Computed values

Q: What does DFT-r2SCAN give for GaAl3AsSb3 (P3m1)?
A: The E_f is -0.28 eV per atom.

Task: estimate the DFT-HSE06 result for Cl2Cs2I2Sn (I4/mmm, tetragonal).
Answer: E_f -1.49 eV per atom

Q: What does SOGGA give for Bi4S2SeTe3 (Imm2, orthorhombic) (remark: doubtful: it includes the strain energy of another functional's geometry)?
A: The E_f is -0.05 eV per atom.

Task: estimate the r2SCAN+D3(BJ) result for an atomically thin sheet of HfSeTe (Cm, monoclinic) (thickness 1 layer).
Answer: E_f -1.17 eV per atom

Q: What does DFT-PBEsol give for CuHLiPS4 (P1, triclinic)?
A: The E_f is -0.48 eV per atom.

Q: What does r2SCAN+SOC give for GeRu2Si (Fm-3m, cubic)?
A: The E_f is -0.40 eV per atom.

Task: estimate the DFT-PBEsol result for Fe3MnNi (R3m, rhombohedral) (remark: doubtful).
Answer: E_f 0.04 eV per atom

Task: estimate the optB86b-vdW result for BaCs2S4Th (P2/m, monoclinic) (remark: doubtful: it includes the strain energy of another functional's geometry).
Answer: E_f -1.96 eV per atom

Q: What does DFT-PBEsol give for Al3As2P (C2, monoclinic)?
A: The E_f is -0.48 eV per atom.

Q: What does DFT-HSE06 give for BiCs2K2SbZn (R3m, rhombohedral)?
A: The E_f is -0.46 eV per atom.

Task: estimate the DFT-PBEsol result for B3NTi3 (Cmcm, orthorhombic).
Answer: E_f -1.30 eV per atom

Q: What does MACE-MPA-0 (machine-learned potential) give for Pt4SSe5Te2 (P1, triclinic) (remark: doubtful: it includes the strain energy of another functional's geometry)?
A: The E_f is -0.35 eV per atom.

Task: estimate the SCAN result for PbSn5Te6 (C2/m) (remark: doubtful: it includes the strain energy of another functional's geometry).
Answer: E_f -0.24 eV per atom

Task: estimate the DFT-r2SCAN result for C3Si2W (Imm2, orthorhombic).
Answer: E_f 0.21 eV per atom

Q: What does DFT-PBEsol give for La2Pt3AgSi4 (P-4m2)?
A: The E_f is -1.02 eV per atom.

Q: What does MACE-MPA-0 (machine-learned potential) give for MnNi3Te4 (P-43m) (remark: not the ground state)?
A: The E_f is -0.19 eV per atom.

Task: estimate the vdW-DF3-opt1 result for Ba4CuPdZn2 (P-6m2, hexagonal) (remark: doubtful: it includes the strain energy of another functional's geometry).
Answer: E_f -0.28 eV per atom

Task: estimate the DFT-r2SCAN result for MgRh2Ni (I-4m2).
Answer: E_f -0.15 eV per atom

Task: estimate the r2SCAN+D3(BJ) result for HfSe6TiV (Cm, monoclinic).
Answer: E_f -1.19 eV per atom

Q: What does DFT-r2SCAN give for O6Sc3Zr (P21/m, monoclinic)?
A: The E_f is -3.69 eV per atom.

Task: estimate the DFT (LDA) result for Cd3MgSSe3 (Cm, monoclinic) (remark: doubtful: it includes the strain energy of another functional's geometry).
Answer: E_f -0.74 eV per atom

Q: What does PET-OMat-S (machine-learned potential) give for Al6Co4NiPt (C2/m, monoclinic)?
A: The E_f is -0.65 eV per atom.

Q: What does SevenNet-0 (machine-learned potential) give for LaY5As6 (C2/m)?
A: The E_f is -1.55 eV per atom.

Q: What does r2SCAN+SOC give for Ru9Zn7Sb8 (Fm-3m)?
A: The E_f is -0.22 eV per atom.